Computed values

formula, symmetry, case, functional, remark, result
C₁₈H₁₈Br₂N₂O₂, P-1, -, HSE06+D3(BJ), without LO-TO splitting, maximum zone-center phonon frequency (no LO-TO splitting) 3479 1/cm
KNa₄Br₅, Immm, -, DFT-PBEsol, -, average electron effective mass 0.32 m_e
C₂₀H₁₄N₂S₆, P2₁/c, external pressure of 4.5 GPa, DD-RSH-CAM, -, calculated minimum direct band gap 1.707 eV
AgCuSe₆, C2/m, "ε_biax = +2% in the (100) plane, all other strains zero", rev-vdW-DF2, -, DOS within ~0.2 eV of EF 0.354 states/eV per atom; energy relative to the unstrained structure 3.563 meV per atom; average of the two in-plane principal stresses (tension taken as positive) 1.172 GPa
NaSbF6, Fm-3m, -, DFT-HSE06, -, calculated bandgap energy 7.1 eV
CBr₄, I-42m, -, HSE06+BSE, -, lowest direct exciton binding energy 2.100 eV; lowest dipole-allowed exciton energy 3.323 eV
GaBiSe₂Te, P3m1, "ε_biax = +1.6% in the (0001) plane, all other strains zero", rev-vdW-DF2, -, DOS within ~0.2 eV of EF 0.091 states/eV per atom
CuSnSb₂, I-42d, ε_biax = -0.75% in the (001) plane, SevenNet-l3i5 (machine-learned potential), -, atomic volume 30 Å³/atom
Nb₂Sn₃S₁₀, C2/m, shear strain of +4.5% between the [010] and [100] directions, HSE06+D3(BJ), -, average electron effective mass 1.27 m_e
Cu₂GaVS₄, I-4, -, revTPSS, -, calculated bandgap energy 0.7 eV
ZrB₂C, R-3m, -, MACE-MPA-0 (machine-learned potential), -, atomic volume 10 Å³/atom
CdBr2, -, "sheet, +2% uniaxial strain in its plane, at right angles to a shortest lattice vector", BLYP, -, EA 4.3 eV
Ti₆CrSb₂, Amm2, +2% strain applied along the [001] axis, DFT-PBEsol, -, cell length a 3.364 angstrom; unit-cell parameter b 12.46 angstrom; c-axis lattice parameter 7.402 angstrom; density 6.238 g/cm3; average nearest-neighbor distance 2.625 angstrom; shortest Sb–neighbor distance in the first coordination shell 2.817 angstrom
FePdNi, P-6m2, -, PBEsol+DMFT, -, largest long-lived d-shell local moment in the paramagnetic state 2.704 μB; largest unscreened (instantaneous) d-shell local moment 2.864 μB
Nb₂Ir₂GaBi, I-42d, -, PBEsol+DMFT, -, calculated bandgap energy 0.5 eV
BaIrO₂, Cmcm, ε_biax = +2% in the (010) plane, HSE12s, -, DOS within ~0.2 eV of EF 0.374 states/eV per atom; energy relative to the unstrained structure 7.321 meV per atom; average of the two in-plane principal stresses (tension taken as positive) 3.279 GPa